ωB97X-D3(BJ) run on gaseous CrO2(NEtMe)2⁻, doublet, anion of: bis(ethylmethylamido)dioxochromium finished: Hirshfeld charge on Cr = 0.62 e, Hirshfeld partial charge on each oxygen atom = -0.47 e, Hirshfeld charge on each ethylmethylamido ligand = -0.35 e, Cr Hirshfeld spin population = 0.92, unpaired spin population on each oxygen from Hirshfeld analysis = -0.01, Hirshfeld spin population on each ethylmethylamido ligand = 0.05
ωB97X-D3(BJ) run on gaseous CrCp(CO)(NO), name: carbonyl(cyclopentadienyl)(nitrosyl)chromium finished: Hirshfeld charge on Cr = 0.37 e, total Hirshfeld charge of the cyclopentadienyl group = -0.10 e, Hirshfeld charge of the carbonyl ligand = 0.02 e, Hirshfeld partial charge on the nitrosyl group = -0.30 e, Cr Hirshfeld spin population = 2.77, Hirshfeld spin population ρ_s(Cp) = 0.12